Cu2ScAlO4 [R-3m] (2 + 2 superlattice) was studied in r²SCAN, where its density equals 4.805 g/cm³, its mean distance to the nearest neighbour equals 1.889 Å, its lattice constant a equals 3.031 Å, its lattice constant c equals 68.54 Å, its mean distance from Al to its 6 nearest neighbours equals 1.974 Å and its mean distance from Sc to its 6 nearest neighbours equals 2.070 Å. Zr4CN2O [P2/m] (on the lattice of Ti4CN2O) was studied in r²SCAN, where its density of states within about 0.2 eV of the Fermi level equals 0.249 states/eV per atom.